DFT results

With PBE, we obtain for the (010) surface of Pt2GeSi [Pmc21] (12.2 Å film) a ⟨d_NN⟩ of 2.420 Å, an extent of the slab's atomic coordinates along the surface normal of 10.70 Å and a shortest interatomic distance of 2.341 Å. With PBEsol, we obtain for the (0 0 1) surface plane of rutile-type CoF2 (6.4 Å film) a work function Φ of 4.9 eV. With PBEsol, we obtain for the (1 1 1) surface plane of Au [Im-3m, cubic] (13.1 Å film) a density of states N(E) averaged over approximately E_F ± 0.2 eV of 0.268 states/eV per atom. Calculations on the (010) surface of LiBC5 [Amm2] (7.6 Å film) with PBE yield an ionization potential (IP) of 5.3 eV.